CsRbNiC2 (P-6m2)
functional: HISS+SOC
remark: doubtful
harmonic average of the effective mass of holes over crystal directions: 0.623 m₀

orthorhombic FeCo$_{10}$Ni intermetallic (Pmm2)
functional: OFR2
calculated bandgap energy: 0.00 eV